Computed values

monoclinic Br4 Cl2 Ge1 Rb2 (C2/m) by DFT-LDA (remark: doubtful) => hole mass (harmonic mean over directions) 1.032 m_e
orthorhombic Pb4 Se5 Sr1 (Immm) by OFR2 => hole mass (harmonic mean over directions) 0.220 m_e